Simulation summary

Q: What does r2SCAN meta-GGA give for CoNiGe in P63/mmc?
A: The formation energy from the elements is -0.1 eV per atom.

Q: What does r2SCAN+rVV10 give for orthorhombic AuNaNpTe3 in Cmcm?
A: The energy separation to the next valence band of the same spin is 0.02 eV.

Q: What does r2SCAN meta-GGA give for Ni5RuZn4 in P4/mmm?
A: The unscreened Drude plasma energy is 4.80 eV, the minimum unscreened plasma energy over polarizations is 4.23 eV, the energy of the lowest plasmon mode is 13.18 eV, the negative of the ratio of the real to the imaginary part of the permittivity at 633 nm is 0.46, the opaque-surface solar absorptance α_sol is 32 % and the VLT (10 nm film) is 23 %.

Q: What does r2SCAN meta-GGA give for tetragonal Fe2GePt in P4/mmm?
A: The formation energy from the elements is -0.2 eV per atom.

Task: estimate the r2SCAN meta-GGA result for Ca2CrTaO6 in P21/m.
Answer: mean atomic spin moment of chromium including its induced spin density 2.95 μ_B

Task: estimate the r2SCAN meta-GGA result for orthorhombic BaCuMnS3 in Cmcm.
Answer: volume magnetization μ0M 0.38 T and Fermi-level spin polarization 97 %

Task: estimate the r2SCAN shifted to the HSE06 gap result for Y2O2(CN2) in P63/mmc.
Answer: refractive index in the long-wavelength limit 1.94, high-frequency dielectric constant 3.77, real part of the complex refractive index at 589 nm 1.98, long-wavelength refractive-index anisotropy 0.323, birefringence at a wavelength of 589 nm 0.353 and Abbe number 37

Q: What does r2SCAN+rVV10 give for triclinic C15H10ClFO2S in P-1?
A: The C 2p orbital occupancy per atom is 2.8, the occupied C 2p band centre relative to the VBM is -5.27 eV, the H 1s orbital occupancy per atom is 0.7, the occupied H 1s band centre relative to the VBM is -6.22 eV, the O 2p orbital occupancy per atom is 4.5 and the occupied O 2p band centre relative to the VBM is -4.32 eV.

Q: What does r2SCAN meta-GGA give for monoclinic AgAu2Ba8Ni in P2/m?
A: The rigidity modulus is 6.8 GPa, the Young's modulus is 17.9 GPa, the Poisson's ratio ν is 0.31, the crystallographic density Dx is 4.78 g cm⁻³, the hydrostatic bulk modulus is 15.8 GPa and the universal anisotropy index A^U is 0.37.

Q: What does r2SCAN+rVV10 give for monoclinic Ca2GaPSb in P21/m?
A: The unscreened Drude plasma energy is 2.12 eV, the minimum unscreened plasma energy over polarizations is 1.49 eV, the energy of the lowest plasmon mode is 13.53 eV, the opaque-surface solar absorptance α_sol is 66 %, the VLT (10 nm film) is 42 % and the bandwidth of hyperbolic dispersion is 0.04 eV.

Q: What does r2SCAN+U give for monoclinic Na2O7Pu2 in P21/m?
A: The total magnetic moment per atom is 0.0 Bohr magnetons per atom.

Task: estimate the r2SCAN+U result for Fe5W(PO4)6 in P1.
Answer: elastic stiffness C44 50.0 GPa, elastic stiffness C55 50.0 GPa, elastic stiffness C66 50.0 GPa, elastic stiffness C14 8.7 GPa, elastic stiffness C15 -2.3 GPa and elastic stiffness C16 0.0 GPa

Q: What does r2SCAN+rVV10 give for CsK2VSe4 in I-42m?
A: The nearest-neighbour bond length d(V–Se) is 2.28 Å, the nearest-neighbour bond length d(K–Se) is 3.16 Å and the nearest-neighbour bond length d(Cs–Se) is 3.70 Å.

Q: What does r2SCAN+rVV10 give for rhombohedral Au3K2RbSb2 in R-3m?
A: The Sb 5s orbital occupancy per atom is 1.7, the occupied Sb 5s band centre relative to the VBM is -8.62 eV, the Sb 5p orbital occupancy per atom is 4.2 and the occupied Sb 5p band centre relative to the VBM is -1.73 eV.

Q: What does r2SCAN meta-GGA give for recoil-free γ-ray resonance absorption by iridium-193 in tetragonal IrNiSi2Y in I-4m2?
A: The chemical isomer shift of Ir relative to iridium metal is 0.44 mm/s.

Task: estimate the r2SCAN meta-GGA result for triclinic MoNb2Ta2Ti4 in P-1.
Answer: bulk elastic modulus 156 GPa

Task: estimate the r2SCAN+rVV10 result for SrCa2LaSe4 in P2/m.
Answer: formation energy from the elements -2.3 eV per atom

Task: estimate the r2SCAN+rVV10 result for monoclinic C21H15FO2S in P21.
Answer: electron band mass 10.00 m_0

Q: What does r2SCAN with spin–orbit coupling give for K5Nb(CN)8 in I-4?
A: The r2SCAN band gap with spin-orbit coupling is 1.95 eV.

Q: What does r2SCAN+rVV10 give for half-Heusler BiGdPd?
A: The nearest-neighbour bond length d(Gd–Pd) is 2.90 Å and the nearest-neighbour bond length d(Pd–Bi) is 2.90 Å.

Q: What does r2SCAN meta-GGA give for cubic EuNbO6Ra2 in Fm-3m?
A: The energy above hull (E_hull) is 0.0 meV/atom, the atomisation energy per atom is 5.99 eV per atom and the crystallographic density Dx is 8.23 g cm⁻³.

Q: What does r2SCAN shifted to the HSE06 gap give for monoclinic Na2O6Rh2Zr in C2/m?
A: The E_onset (direct absorption, α = 1/μm) is 3.64 eV, the calculated offset of the absorption onset above the band gap is 0.12 eV, the E_onset (direct absorption, α = 10/μm) is 4.13 eV, the direct contribution to the absorption coefficient at 589 nm is 0.00 per μm and the limiting efficiency of a 0.5-micrometre-thick solar cell based on the direct absorption spectrum is 0.7 %.

Q: What does r2SCAN meta-GGA give for tetragonal Ca5Zn3 in I4/mcm?
A: The volume magnetization μ0M is 0.020 T and the Fermi-level spin polarization is 5 %.

Q: What does r2SCAN shifted to the HSE06 gap give for tetragonal Ag2F8Hg in P4/mcc?
A: The refractive index in the long-wavelength limit is 1.84, the high-frequency dielectric constant is 3.37, the real part of the complex refractive index at 589 nm is 1.92, the long-wavelength refractive-index anisotropy is 0.180, the birefringence at a wavelength of 589 nm is 0.213 and the Abbe number is 13.